When an O atom (neighbours Ga at 1.84 Å (which has 4 O), Zn at 1.86 Å (4 O), In at 2.21 Å (6 O); 2.34 Å from the defect) at an O vacancy holding one H (charge +1; as H on metal; the missing O was bonded to 1 In and 2 Ga; nearest metals Ga at 1.9 Å, Ga at 2.1 Å, In at 2.3 Å, Zn at 2.8 Å and Zn at 3.1 Å) in non-crystalline InGaZnO₄ is calculated with r2SCAN (remark: such values missed their lab check; a learned potential made the glass; includes a lasting rearrangement of the glass), the ¹⁷O QCC (C_Q) is 4.69 MHz and the quadrupolar asymmetry is 0.18.